We ran r2SCAN meta-GGA on SrPdH3 [Pm-3m] and found that its density is 5.85 g/cm³, its energy above competing phases is -64 meV/atom, its cohesive energy is 3.16 eV/atom and its states at Fermi level is 0.13 per eV per atom.
When Li$_{3}$Pd$_{2}$ZnSi$_{2}$ [#160] is calculated with r2SCAN meta-GGA, the least plasma energy over polarisations is 6.92 eV, the share of sunlight that a flat surface absorbs is 26 %, the plasmonic quality −ε1/ε2 at 633 nm is 3.69, the reflectance at 633 nm is 85 % and the transmittance of daylight through a film 10 nm thick is 74 %.
When YAuSiH [#164] is calculated with r2SCAN meta-GGA, the phonon-limited resistivity at 300 K along the best direction in r2SCAN is 37.09 μΩ cm, the ratio of the highest to the lowest resistivity by direction in r2SCAN is 1.05, the phonon-limited resistivity at 77 K by Ziman's formula in r2SCAN is 6.33 μΩ cm, the rise of the phonon-limited resistivity with temperature at 300 K in r2SCAN is 0.38 % per K, the Drude lifetime of the electrons at 300 K in r2SCAN is 11.3 fs and the plasma energy in r2SCAN is 3.39 eV.
We ran r2SCAN meta-GGA on NaBiTi$_{2}$O$_{6}$ [#1] and found that its volume is 12.1 Å³ per atom.
When Ba2TlSn4Bi [R-3m] is calculated with r2SCAN+rVV10, the energy of formation is -0.50 eV per atom.
We ran a calculation of effective masses (r2SCAN on HSE06's structure, without spin-orbit coupling) on HgAl$_{2}$Se$_{4}$ [#227] and found that its hole mass in the lightest direction is 0.56 mₑ, its hole mass in the heaviest direction is 0.56 mₑ, its holes' distance to the next band at their edge is 0.45 eV, its electrons' least distance to the next band, among the states near their edge is 0.36 eV, its holes' least distance to the next band, among the states near their edge is 0.00 eV and its mean mass of the heavier carrier in r2SCAN is 0.56 mₑ.
We ran r2SCAN meta-GGA on rock-salt AgF [Fm-3m] and found that its calculated band gap is 0.00 eV. Experimentally, it has a band gap of 2.8 eV.
When InGe$_{3}$Si$_{6}$ [#119] is calculated with DFT (PBEsol), the net moment is 0.00 μB per atom.